{"formula": "KCaBe2(BO3)2F", "sg": "P-31c", "xc": "r²SCAN", "mean electron effective mass [m_e]": 0.59}
{"formula": "PdPtZn", "sg": "I4mm", "xc": "r²SCAN", "volume [Å³/atom]": 14.3}
{"formula": "BaNiRu2O8", "sg": "C2/m", "xc": "r2SCAN+U", "shear modulus [GPa]": 18.3, "Young's modulus [GPa]": 47.7, "Poisson ratio": 0.31, "density [g/cm³]": 4.73, "hydrostatic bulk modulus [GPa]": 32.9, "universal anisotropy index": 4.4}
{"formula": "Ba6Ag2P", "sg": "P21/c", "xc": "r²SCAN", "mean Bader charge (Ba) [e]": 0.90, "mean Bader charge (Ag) [e]": -1.72, "mean Bader charge (P) [e]": -1.96}
{"formula": "SnAs2Te4", "sg": "Cmcm", "case": "119Sn nuclear gamma resonance (NGR) spectrum", "xc": "r2SCAN+rVV10", "isomer shift against CaSnO3 or SnO2 (Sn) [mm/s]": 3.27, "quadrupole splitting (Sn) [mm/s]": -1.78, "field gradient Vzz (Sn) [×10²¹ V/m²]": 21.1, "field gradient's asymmetry (Sn)": 0.30}
{"formula": "Ni6AlB2", "sg": "Immm", "xc": "r²SCAN", "volume [Å³/atom]": 9.5}
{"formula": "Rb4Mg3SnCl12", "sg": "Im-3m", "xc": "r2SCAN+rVV10", "volume [Å³/atom]": 26.7}
{"formula": "TlGaSiF6", "sg": "P3m1", "xc": "r2SCAN shifted to the HSE06 gap+SOC", "refractive index at 589 nm (across c)": 1.71, "refractive index at 589 nm (along c)": 1.69}
{"formula": "TaPd5As", "sg": "P4/mmm", "xc": "r²SCAN", "reflectance (450 nm) [%]": 55, "reflectance (550 nm) [%]": 55, "reflectance (633 nm) [%]": 60, "reflectance (650 nm) [%]": 60}
{"formula": "Zr2PSe2", "sg": "R-3m", "xc": "r2SCAN+rVV10", "nearest neighbours (Zr–P) [Å]": 2.64, "nearest neighbours (Zr–Se) [Å]": 2.69}
{"formula": "RbInSnCl6", "sg": "P312", "xc": "r2SCAN+rVV10", "hole mass (in the ab plane) [m_e]": 9.6, "hole mass (along c) [m_e]": 9.9}
{"formula": "SrSn3Cl8", "sg": "Pm-3m", "xc": "r2SCAN+rVV10", "electron density of states mass [m_e]": 1.0, "effective density of conduction states at 300 K [per cm³]": 2.7e+19, "distance to the next conduction band [eV]": 0.79, "hole mass [m_e]": 1.3, "hole density of states mass [m_e]": 2.6, "effective density of valence states at 300 K [per cm³]": 1e+20}